DFT results

r2SCAN+rVV10 run on ScF3(100) at its sixfold site, reaction ScCl2* + F* + HCl(g) → ScCl3* + HF(g) at a top Sc atom (originally bonded to 6 F), 1.62 nm² cell (remark: not checked against measurements; a state may be metastable) finished: ΔE of ligand uptake = 0.60 eV
ωB97M-V//r2SCAN+rVV10 run on surface-fluorinated α-Al2O3(0001), 15.3 F nm⁻², reaction Al* + F* + H2O(g) → Al(OH)* + HF(g) at a top Al atom (originally bonded to 3 O and 3 F), 1.37 nm^2 surface supercell (remark: not checked against measurements) finished: ΔE of ligand uptake = 0.25 eV
HSE06-D3(BJ)//r2SCAN+rVV10 run on amorphous GaF3, reaction Ga* + F* + CH4(g) → Ga(CH3)* + HF(g) at a top Ga atom (originally bonded to 5 F), 1.39 nm² cell (remark: not checked against measurements; one site of one small amorphous model) finished: ΔE of ligand uptake = 0.29 eV
rev-vdW-DF2//r2SCAN+rVV10 run on (100) surface of β-ZrF4 with one ZrF4 unit added, reaction Zr(CH3)* + F* + Al(CH3)3(g) → Zr(CH3)2* + AlF(CH3)2(g) at the added Zr atom (originally bonded to 6 F), 1.54 nm^2 surface supercell (remark: not checked against measurements) finished: ΔE of ligand uptake = 0.40 eV
r2SCAN+rVV10 run on β-ZrF4(-111) surface, reaction ZrCl* + F* + HCl(g) → ZrCl2* + HF(g) at a top Zr atom (originally bonded to 6 F), 1.80 nm^2 surface supercell (remark: not checked against measurements) finished: ΔE of ligand uptake = 0.49 eV
rev-vdW-DF2//r2SCAN+rVV10 run on glassy HfF4, reaction Hf* + F* + Hhfac(g) → Hf(hfac)* + HF(g) at a top Hf atom (originally bonded to 6 F), 1.39 nm^2 surface supercell (remark: not checked against measurements; one site of one small amorphous model) finished: ΔE of ligand uptake = -0.46 eV
RPBE//r2SCAN+rVV10 run on glassy HfOF2, reaction Hf* + F* + SiBr4(g) → HfBr* + SiFBr3(g) at a top Hf atom (originally bonded to 6 F), 1.39 nm^2 surface supercell (remark: not checked against measurements; one site of one small amorphous model) finished: ΔE of ligand uptake = -0.13 eV
HSE06-D3(BJ)//r2SCAN+rVV10 run on CoCl2(10-14) slab with one more CoCl2 unit, reaction Co* + TMEDA(g) → Co(TMEDA)* (TMEDA = tetramethylethylenediamine) at the added Co atom (originally bonded to 4 Cl), 1.49 nm^2 surface supercell (remark: not checked against measurements) finished: ΔE of ligand uptake = -2.58 eV
rev-vdW-DF2//r2SCAN+rVV10 run on fluorine-passivated β-Ga2O3(010) with 11.6 fluorine atoms per nm², reaction Ga(CH3COO)2* + F* + CH3COOH(g) → Ga(CH3COO)3* + HF(g) at a top Ga atom (originally bonded to 3 F and 2 O), 1.37 nm^2 surface supercell (remark: not checked against measurements; a state may be metastable; the surface is metastable, as it has a lower form) finished: ΔE of ligand uptake = 0.35 eV
ωB97M-V//r2SCAN+rVV10 run on LaF3(0001), reaction La* + F* + Zn(C2H5)2(g) → La(C2H5)* + ZnF(C2H5)(g) at a top La atom (originally bonded to 9 F), 1.33 nm² cell (remark: not checked against measurements) finished: ΔE of ligand uptake = 1.70 eV
rev-vdW-DF2//r2SCAN+rVV10 run on (10-10) surface of fluorinated wurtzite-type ZnO, 11.9 F atoms/nm², reaction Zn* + F* + SiH4(g) → ZnH* + SiH3F(g) at a top Zn atom (originally bonded to 4 F and 1 O), 1.34 nm^2 surface supercell (remark: not checked against measurements; a state may be metastable; the surface is metastable, as it has a lower form) finished: ΔE of ligand uptake = -0.18 eV
rev-vdW-DF2//r2SCAN+rVV10 run on fluorinated bixbyite In2O3(111), with 3.4 F per nm², reaction In* + F* + Hacac(g) → In(acac)* + HF(g) at a top In atom (originally bonded to 3 O and 3 F), 1.78 nm² cell (remark: not checked against measurements; a state may be metastable) finished: ΔE of ligand uptake = -0.16 eV
ωB97M-V//r2SCAN+rVV10 run on fluorinated m-HfO2(-111), F areal density 18.3 × 10¹⁴ cm⁻², reaction Hf(CH3COO)2* + F* + CH3COOH(g) → Hf(CH3COO)3* + HF(g) at a top Hf atom (originally bonded to already come out onto the surface, 6.3 Å from its site, and has 6 F), on a reconstructed surface, cell area 1.31 nm² (remark: not checked against measurements; crowded by its periodic images; includes a rearrangement of the surface; the surface has many rebuilt forms, and lower ones may exist; the surface is metastable, as it has a lower form) finished: ΔE of ligand uptake = -0.73 eV
HSE06-D3(BJ)//r2SCAN+rVV10 run on bare monoclinic HfO2(-111), reaction Hf(tfac)* + Htfac(g) → Hf(tfac)2* + H* (on O) (tfac = trifluoroacetylacetonate) at a top Hf atom (originally bonded to 6 O), 1.31 nm² cell (remark: not checked against measurements; a state may be metastable) finished: ΔE of ligand uptake = -2.30 eV
ωB97M-V//r2SCAN+rVV10 run on AlF3/α-AlF3(01-12) with one AlF3 unit added, reaction AlI* + F* + HI(g) → AlI2* + HF(g) at the added Al atom (originally bonded to 5 F), 1.92 nm^2 surface supercell (remark: not checked against measurements; a state may be metastable) finished: ΔE of ligand uptake = 0.56 eV
HSE06-D3(BJ)//r2SCAN+rVV10 run on ZnF2(110) surface, reaction Zn(NH3)* + NH3(g) → Zn(NH3)2* at a top Zn atom (originally bonded to 5 F), 1.65 nm^2 surface supercell (remark: not checked against measurements; a state may be metastable) finished: ΔE of ligand uptake = -0.29 eV
ωB97M-V//r2SCAN+rVV10 run on glassy AlOF, reaction AlH2* + F* + H2(g) → AlH3* + HF(g) at a top Al atom (originally bonded to 4 F and 2 O), on a reconstructed surface, cell area 1.39 nm² (remark: not checked against measurements; a state may be metastable; one site of one small amorphous model) finished: ΔE of ligand uptake = 3.43 eV
r2SCAN+rVV10 run on SnF4(001) surface, reaction Sn(CH3)* + F* + Al(CH3)3(g) → Sn(CH3)2* + AlF(CH3)2(g) at a top Sn atom (originally bonded to 6 F), 1.65 nm^2 surface supercell (remark: not checked against measurements; a state may be metastable) finished: ΔE of ligand uptake = -0.20 eV
rev-vdW-DF2//r2SCAN+rVV10 run on LiF(100) surface, reaction Li* + F* + Ga(NMe2)3(g) → Li(NMe2)* + GaF(NMe2)2(g) at a top Li atom (originally bonded to 5 F), 1.18 nm^2 surface supercell (remark: not checked against measurements) finished: ΔE of ligand uptake = 2.21 eV
rev-vdW-DF2//r2SCAN+rVV10 run on Mo(110) with an adatom, reaction Mo(CO)4* + CO(g) → Mo(CO)5* at the added Mo atom (originally bonded to 4 Mo), 1.75 nm^2 surface supercell (remark: not checked against measurements; a ligand lies nearer to the terrace than to the adatom; a state may be metastable) finished: ΔE of ligand uptake = -2.20 eV
HSE06-D3(BJ)//r2SCAN+rVV10 run on YF3(010) surface, reaction Y(CH3)* + F* + Al(CH3)3(g) → Y(CH3)2* + AlF(CH3)2(g) at a top Y atom (originally bonded to 8 F), 1.66 nm^2 surface supercell (remark: not checked against measurements) finished: ΔE of ligand uptake = 0.82 eV
r2SCAN+rVV10 run on InF3(01-12) surface, reaction In* + F* + CH3OH(g) → In(OCH3)* + HF(g) at a top In atom (originally bonded to 6 F), 1.17 nm^2 surface supercell (remark: not checked against measurements) finished: ΔE of ligand uptake = 0.14 eV
ωB97M-V//r2SCAN+rVV10 run on CaF2(111), reaction Ca* + F* + Sn(acac)2(g) → Ca(acac)* + SnF(acac)(g) at a top Ca atom (originally bonded to 7 F), 1.52 nm² cell (remark: not checked against measurements) finished: ΔE of ligand uptake = 0.28 eV